When a Liᵢ (q = 0) center in yttrium scandium aluminum nitride (YScAl₄N₆) (space group Cm) (36-atom cell) is calculated with r²SCAN, the calculated widest DOS gap near the Fermi level EF is 2.874 eV and the calculated ε(lowest unoccupied) − ε(highest occupied) is 0.000 eV.
We ran GGA-PBEsol on a P_S center in Cd₄TeS₃ (space group P4̄3m) (1 in 12) and found that its calculated widest DOS gap near the Fermi level EF is 0.436 eV and its calculated ε(lowest unoccupied) − ε(highest occupied) is 0.000 eV.
Experimentally, ZnS (F-43m) has a band gap of 3.54 eV (β, 300 K). When zinc-blende ZnS (space group F-43m) is calculated with GGA-PBE, the calculated widest DOS gap near the Fermi level EF is 2.015 eV and the calculated ε(lowest unoccupied) − ε(highest occupied) is 2.015 eV.
When a V_Hf (q = 0) center in hafnium zirconate (space group P4̄m2) (24-atom cell) is calculated with HSE06@PBE, the calculated widest DOS gap near the Fermi level EF is 3.210 eV, the calculated ε(lowest unoccupied) − ε(highest occupied) is 1.434 eV, the net spin magnetisation per cell is 4 μB and the largest local spin magnetic moment μ_spin is 0.409 μB.
We ran GGA-PBE on Te substituting for As (next to 1 Al and 3 Ga) in CuPt-ordered GaAlAs2 (space group R3m) (1 in 14) and found that its calculated widest DOS gap near the Fermi level EF is 0.640 eV and its calculated ε(lowest unoccupied) − ε(highest occupied) is 0.000 eV.
When PbGePBr (space group Pmn21) is calculated with rev-vdW-DF2, the calculated widest DOS gap near the Fermi level EF is 0.442 eV and the calculated ε(lowest unoccupied) − ε(highest occupied) is 0.442 eV.
When platinum diiodide (space group P1̄) is calculated with HSEsol, the calculated widest DOS gap near the Fermi level EF is 2.012 eV and the calculated ε(lowest unoccupied) − ε(highest occupied) is 2.012 eV.
In the lab, undoped CsI (phase not stated) shows a band gap of 6.2 eV (Tl-activated, approximate). When a V_I (q = 0) center in caesium iodide (space group Fm3̄m) (32-atom cell) is calculated with GGA-PBE, the calculated widest DOS gap near the Fermi level EF is 3.369 eV and the calculated ε(lowest unoccupied) − ε(highest occupied) is 0.000 eV.